Calculated properties

tetragonal InSc2YN4 (I4/mmm, no. 139) was studied in GGA-PBEsol, where its G_VRH equals 122.0 GPa, its E_Hill equals 301.4 GPa, its c11 equals 341.3 GPa, its c12 equals 100.7 GPa and its c13 equals 120.8 GPa.
Within Stillinger-Weber (force field), trigonal Zn2SSe (P3m1, no. 156) is found to have a G_VRH of 34.32 GPa, an E_Hill of 90.60 GPa, a c11 of 122.5 GPa, a c12 of 61.47 GPa, a c13 of 59.72 GPa and a c33 of 150.3 GPa.